Computed values

ωB97M-V//ωB97X-D3(BJ) gives the gas-phase ion-pair formation e⁻ + BMe2(CH2Ph) → BMe2⁺ + CH2Ph⁻ + e⁻ (remark: not checked against measurements) a thermochemical threshold energy at 0 K of 8.97 eV.
ωB97M-V//ωB97X-D3(BJ) gives the gas-phase dissociative ionization e⁻ + MnCp(CO)(OH2) → MnCp(OH2) + CO⁺ + 2 e⁻ (remark: not checked against measurements; a ground state's spin is unsure) a thermochemical threshold energy at 0 K of 14.96 eV.